According to DFT (r2SCAN), PtBi2 [P31m] (-4.5% biaxial strain in the (0001) plane) has a strain normal to the (0001) plane of 6.222 %.
According to DFT (PBEsol), AgHgIn₆ [P6̄m2, #187] (-1.5% (0001) biaxial strain) has a strain normal to the (0001) plane of 1.468 %.
According to DFT (PBEsol), GeN₂Zn [R3m, #160] (-0.8% (0001) biaxial strain) has a strain normal to the (0001) plane of 0.428 %.
At the PBE+D3(BJ) level, S₂W [P6₃/mmc, #194] (+1.5% (0001) biaxial strain) shows a strain normal to the (0001) plane of -0.472 %.
According to DFT (r2SCAN), rhombohedral BiFeO₃ [R3c, #161] (+2.25% (0001) biaxial strain) has a strain normal to the (0001) plane of -1.307 %.
At the rev-vdW-DF2 level, Mo₂S₃Se [P3m1, #156] (-0.8% (0001) biaxial strain) shows a strain normal to the (0001) plane of 0.357 %.
At the rev-vdW-DF2 level, rhombohedral graphite (C) (+0.75% (0001) biaxial strain) shows a strain normal to the (0001) plane of 0.145 %.
According to DFT (PBE), ilmenite NiO₃Ti (+1.2% (0001) biaxial strain) has a strain normal to the (0001) plane of -1.056 %.
According to DFT (PBE), Al₂AsSb [R3m, #160] (-0.8% (0001) biaxial strain) has a strain normal to the (0001) plane of 0.405 %.
According to DFT (PBEsol), MoSn₂ [P6₂22, #180] (-0.8% (0001) biaxial strain) has a strain normal to the (0001) plane of 0.515 %.
According to DFT (PBEsol), LiNbO2 [P63/mmc] (+2% biaxial strain in the (0001) plane) has a strain normal to the (0001) plane of -0.665 %.
According to PBE+D3(BJ), Mo₃S₃Se₅W [P3m1, #156] (-1.5% (0001) biaxial strain) has a strain normal to the (0001) plane of 0.560 %.
According to DFT (PBEsol), C₂SiTi [P3m1, #156] (-1.5% (0001) biaxial strain) has a strain normal to the (0001) plane of 0.901 %.
According to r²SCAN+rVV10, Mo₃SeTe₇W [P3m1, #156] (+0.75% (0001) biaxial strain) has a strain normal to the (0001) plane of -0.376 %.
At the DFT (PBEsol) level, In2AlAsSb2 [P3m1] (-1.6% biaxial strain in the (0001) plane) shows a strain normal to the (0001) plane of 0.993 %.
According to DFT (r2SCAN), Cd₅S₃Se₂ [R3m, #160] (-1% (0001) biaxial strain) has a strain normal to the (0001) plane of 0.896 %.